Simulation summary

When Mg2HgZnTe3Se (Pm) is calculated with r2SCAN+D3(BJ) (remark: doubtful: it includes the strain energy of another functional's geometry), the enthalpy of mixing ΔH_mix from the Pmm2 end members Mg2HgZnTe4 and Mg2HgZnSe4 is 9.041 meV/atom.